First-principles data

[HSE] α-aluminum(III) oxide, S at an interstitial site (S_i), ground-state configuration along the migration path (remark: a rival form or path lies close; not checked against measurements): relaxation volume (charge +2, Fermi level at the valence band top) = 19.9 Å³, relaxation volume (charge +2, Fermi level at the conduction band bottom) = 36.4 Å³
[HISS] oxygen vacancy in amorphous In–Ga–Zn–O (In:Ga:Zn = 5:1:6), mean of the values at the individual sites (remark: a learned potential made the glass; not checked against measurements): lowest single-hop barrier (charge +2, the vacancy moves) = 0.59 eV
[HSE06//r2SCAN+rVV10] Si(100) slab with HBr uptake of 3.4 molecules per square nanometre, built from the bare p(2×2) surface with buckled dimers, removal of one surface atom as SiBr(g), surface unit cell of 1.18 nm² (remark: not checked against measurements; an upper bound): removal energy (at the easiest site found, with any ligands taken from the surface) = 6.17 eV
[PBE0-D3(BJ)//ωB97X-D3(BJ)] gas-phase dissociative ionization e⁻ + P(tBu) → P⁺ + tBu + 2 e⁻ (remark: not checked against measurements): thermochemical threshold energy at 0 K = 12.91 eV